crystal & space group & case & method & remark & result \\
\hline
amorphous In-Ga-Zn oxide (In:Ga:Zn = 1:3:6) & - & Zn atom (bonded to 4 O; to 5 O without the defect; 3.57 Å from the defect) at interstitial H (charge -1; as a hydroxyl; nearest metals Zn at 2.2 Å, Zn at 2.4 Å, Ga at 2.4 Å, Zn at 2.7 Å and Zn at 2.8 Å) & r²SCAN & such values missed their lab check; a learned potential made the glass; metals trap two of the electrons, and in HSE06 such forms are almost never as stable as charge +1; includes a lasting rearrangement of the glass & ⁶⁷Zn NMR quadrupolar coupling parameter C_Q 38.0 MHz; η$_{Q}$ 0.36 \\
gallium sesquioxide & C2/m & β-gallia-type structure, axes b < c < a, β = 104°, in compression along [001], other stresses relaxed & r²SCAN & - & minimum Christoffel stiffness over all directions and polarizations (10% strain in compression) 8.6 GPa \\